First-principles data

When Sc3InN(100) (Pm-3m) deposited on Ba2HfS4(001) (I4/mmm) is calculated with r2SCAN+rVV10 with HSE06 band edges (remark: this method failed a lab check: a barrier's change between two metals on one substrate), the electron injection barrier is -1.18 eV and the hole injection barrier is 2.81 eV. When TiAlN2(001) (P4/mmm) [rock salt (100)] deposited on AlP(110) (F-43m) is calculated with r2SCAN+rVV10 with HSE06 band edges (remark: this method failed a lab check: a barrier's change between two metals on one substrate), the electron injection barrier is 0.700 eV and the hole injection barrier is 1.57 eV. When Ga2AsP(001) covered by Cu is calculated with r2SCAN with HSE06 band edges (remark: this method failed a lab check: a barrier's change between two contacts on one III–V crystal; this method failed a lab check: a barrier's change between two nitrides or other such compounds on Si or Ge), the electron injection barrier is 1.11 eV and the hole injection barrier is 0.695 eV. We ran r2SCAN+rVV10 with HSE06 band edges on Au(111) (Fm-3m) deposited on KPrTe2(10-14) (R-3m), coincidence cell 3 (remark: this method failed a lab check: a barrier's change between two metals on one substrate; 4f levels left out) and found that its electron injection barrier is 0.854 eV and its hole injection barrier is 0.747 eV. When Pb on ZnTe(001) is calculated with r2SCAN with HSE06 band edges (remark: this method failed a lab check: a barrier's change between two contacts on one III–V crystal; this method failed a lab check: a barrier's change between two nitrides or other such compounds on Si or Ge), the electron injection barrier is 1.18 eV and the hole injection barrier is 0.777 eV. We ran r2SCAN+rVV10 with HSE06 band edges on I41md NbP(001) on P21/c GeS2(001) (remark: this method failed a lab check: a barrier's change between two metals on one substrate) and found that its electron injection barrier is 1.43 eV and its hole injection barrier is 2.03 eV. We ran r2SCAN+rVV10 with HSE06 band edges on W5Si3(110) (I4/mcm) deposited on Ba2ZnBi2(010) (Ibam) (remark: this method failed a lab check: a barrier's change between two metals on one substrate) and found that its electron injection barrier is 0.102 eV and its hole injection barrier is -0.0698 eV. We ran r2SCAN+rVV10 with HSE06 band edges on PrCd(110) (Pm-3m) deposited on Zn2SiO4(11-20) (R-3) (remark: this method failed a lab check: a barrier's change between two metals on one substrate; 4f levels left out) and found that its electron injection barrier is 1.25 eV and its hole injection barrier is 3.61 eV. We ran r2SCAN+rVV10 with HSE06 band edges on Fe(110) (Im-3m) deposited on AlP(110) (F-43m) (remark: this method failed a lab check: a barrier's change between two metals on one substrate) and found that its electron injection barrier is 0.567 eV and its hole injection barrier is 1.70 eV. When Ti4O5(001) (I4/m) deposited on BaSnO3(100) (Pm-3m) is calculated with r2SCAN+rVV10 with HSE06 band edges (remark: this method failed a lab check: a barrier's change between two metals on one substrate), the electron injection barrier is -1.09 eV and the hole injection barrier is 3.67 eV. We ran r2SCAN+rVV10 with HSE06 band edges on Pmmn RuB2(001) on I41/amd ScVO4(101) (remark: this method failed a lab check: a barrier's change between two metals on one substrate) and found that its electron injection barrier is 0.367 eV and its hole injection barrier is 3.77 eV. We ran r2SCAN+rVV10 with HSE06 band edges on ScGe(111) (Cmcm) deposited on SnSe(010) (Cmcm) (remark: this method failed a lab check: a barrier's change between two metals on one substrate) and found that its electron injection barrier is -0.00546 eV and its hole injection barrier is 0.495 eV. When the Cu(100)–1L GaS interface is calculated with r2SCAN+rVV10 with HSE06 band edges (remark: this method failed a lab check: a barrier's change between two contacts, against spectra), the electron injection barrier is 0.584 eV and the hole injection barrier is 2.69 eV. We ran r2SCAN+rVV10 with HSE06 band edges on Ta(110) (Im-3m) deposited on Tb2O2Te(101) (I4/mmm) (remark: this method failed a lab check: a barrier's change between two metals on one substrate; 4f levels left out) and found that its electron injection barrier is -0.0743 eV and its hole injection barrier is 1.84 eV. When Co(0001) (P6_3/mmc) deposited on CaCN2(01-12) (R-3m) is calculated with r2SCAN+rVV10 with HSE06 band edges (remark: this method failed a lab check: a barrier's change between two metals on one substrate), the electron injection barrier is 2.33 eV and the hole injection barrier is 2.52 eV. When PdSi(111) (Pnma) deposited on AlSb(110) (F-43m) is calculated with r2SCAN+rVV10 with HSE06 band edges (remark: this method failed a lab check: a barrier's change between two metals on one substrate), the electron injection barrier is 1.03 eV and the hole injection barrier is 0.527 eV. We ran r2SCAN+rVV10 with HSE06 band edges on Pm-3n V3Sb(110) on F-43m AlAs(110) (remark: this method failed a lab check: a barrier's change between two metals on one substrate) and found that its electron injection barrier is 0.730 eV and its hole injection barrier is 1.25 eV. We ran r2SCAN+rVV10 with HSE06 band edges on ThN(100) (Fm-3m) deposited on Ga2AsP(001) (P-4m2) [zincblende (100)] (remark: this method failed a lab check: a barrier's change between two metals on one substrate) and found that its electron injection barrier is 0.758 eV and its hole injection barrier is 1.00 eV. We ran r2SCAN+rVV10 with HSE06 band edges on Ir3Si(001) (I4/mcm) deposited on Ta3I7(001) (Cmce) (remark: this method failed a lab check: a barrier's change between two metals on one substrate) and found that its electron injection barrier is 0.411 eV and its hole injection barrier is 0.832 eV. We ran r2SCAN+rVV10 with HSE06 band edges on a film of Cu(111) on ZrO2(001) (tetragonal zirconia type) and found that its electron injection barrier is 1.13 eV. As measured, Cu on ZrO2 has a Schottky barrier for electrons of 3.25 eV (ALD film on (100) Si, internal photoemission). We ran r2SCAN+rVV10 with HSE06 band edges on P63/mmc Hf(0001) on I-42m Cu2CdGeSe4(001) (remark: this method failed a lab check: a barrier's change between two metals on one substrate) and found that its electron injection barrier is 0.107 eV and its hole injection barrier is 0.721 eV. When P4/mmm CoPt(100) on Fm-3m Na2Te(110), fit 2 is calculated with r2SCAN+rVV10 with HSE06 band edges (remark: this method failed a lab check: a barrier's change between two metals on one substrate), the electron injection barrier is 1.11 eV and the hole injection barrier is 1.61 eV. When InGaP2(001) covered by VSi2 is calculated with r2SCAN with HSE06 band edges (remark: this method failed a lab check: a barrier's change between two contacts on one III–V crystal; this method failed a lab check: a barrier's change between two nitrides or other such compounds on Si or Ge), the electron injection barrier is 0.704 eV and the hole injection barrier is 1.03 eV. We ran r2SCAN+rVV10 with HSE06 band edges on NbSi2(0001) (P6_222) deposited on CaO2H2(0001) (P-3m1) (remark: this method failed a lab check: a barrier's change between two metals on one substrate) and found that its electron injection barrier is 1.50 eV and its hole injection barrier is 4.64 eV. When MoSi2 on Ge(111) is calculated with r2SCAN with HSE06 band edges, the electron injection barrier is 0.723 eV and the hole injection barrier is -0.0702 eV. We ran r2SCAN+rVV10 with HSE06 band edges on SrMg(110) (Pm-3m) deposited on SnS(100) (Pnma) (remark: this method failed a lab check: a barrier's change between two metals on one substrate) and found that its electron injection barrier is 0.308 eV and its hole injection barrier is 0.921 eV. When Nb(110) (Im-3m) deposited on GaSe(0001) (P6_3/mmc) is calculated with r2SCAN+rVV10 with HSE06 band edges (remark: this method failed a lab check: a barrier's change between two metals on one substrate), the electron injection barrier is 1.11 eV and the hole injection barrier is 0.687 eV. When NiAs(10-10) (P6_3/mmc) deposited on Y2O3(110) (Ia-3) is calculated with r2SCAN+rVV10 with HSE06 band edges (remark: this method failed a lab check: a barrier's change between two metals on one substrate), the electron injection barrier is 2.53 eV and the hole injection barrier is 3.14 eV. We ran r2SCAN+rVV10 with HSE06 band edges on the Pt3Sn(111)–1L MoSSe (S side down) interface (remark: this method failed a lab check: a barrier's change between two contacts, against spectra) and found that its electron injection barrier is 0.692 eV and its hole injection barrier is 1.25 eV. We ran r2SCAN+rVV10 with HSE06 band edges on a film of Re(0001) on rock salt-structured LiCl(110) and found that its electron injection barrier is 3.66 eV. We ran r2SCAN+rVV10 with HSE06 band edges on Cu(100) (Fm-3m) deposited on CaZnF4(001) (I4_1/a) (remark: this method failed a lab check: a barrier's change between two metals on one substrate) and found that its electron injection barrier is 1.44 eV and its hole injection barrier is 6.38 eV. When ZrN(100) (Fm-3m) deposited on ZnAl2Te4(100) (I-4) is calculated with r2SCAN+rVV10 with HSE06 band edges (remark: this method failed a lab check: a barrier's change between two metals on one substrate), the electron injection barrier is 1.17 eV and the hole injection barrier is 1.02 eV.